Simulation summary

Task: estimate the HSE06 result for Ag2BGaS4(100) surface (space group I-4) (11.0 Å slab).
Answer: mean distance to the nearest neighbour 2.122 Å, distance between the film's outermost nuclei 10.76 Å and shortest distance between two atoms 1.877 Å

Q: What does r2SCAN give for the (001) facet of hafnium cobalt germanide Hf3CoGe2 (space group Pnma) (15.4 Å slab)?
A: The mean distance to the nearest neighbour is 2.518 Å, the distance between the film's outermost nuclei is 14.36 Å and the shortest distance between two atoms is 2.325 Å.

Q: What does r2SCAN give for the (100) facet of lanthanum platinum aluminum silicide LaPtAlSi2 (space group I4mm) (6.5 Å slab)?
A: The mean distance to the nearest neighbour is 2.584 Å, the distance between the film's outermost nuclei is 4.583 Å and the shortest distance between two atoms is 2.339 Å.

Task: estimate the r2SCAN result for intermetallic Co2AuCu3Sn6(11-20) surface (space group P312) (3.5 Å slab).
Answer: mean distance to the nearest neighbour 2.552 Å, distance between the film's outermost nuclei 3.482 Å and shortest distance between two atoms 2.492 Å

Q: What does r2SCAN give for intermetallic MnCo4(110) surface (space group I4/m) (7.7 Å slab)?
A: The mean distance to the nearest neighbour is 2.378 Å, the distance between the film's outermost nuclei is 6.704 Å and the shortest distance between two atoms is 2.291 Å.

Task: estimate the r2SCAN result for intermetallic VIr2Al8(001) surface (space group Immm) (5.5 Å slab).
Answer: mean distance to the nearest neighbour 2.523 Å, distance between the film's outermost nuclei 4.011 Å and shortest distance between two atoms 2.473 Å

Task: estimate the r2SCAN result for the (100) facet of scandium ruthenium cobalt phosphide ScRuCoP2 (space group I-4m2) (7.6 Å slab).
Answer: mean distance to the nearest neighbour 2.320 Å, distance between the film's outermost nuclei 6.008 Å and shortest distance between two atoms 2.147 Å

Task: estimate the r2SCAN result for intermetallic Sc3Rh2Ag(110) surface (space group P4/mmm) (4.5 Å slab).
Answer: mean distance to the nearest neighbour 2.640 Å, distance between the film's outermost nuclei 2.332 Å and shortest distance between two atoms 2.579 Å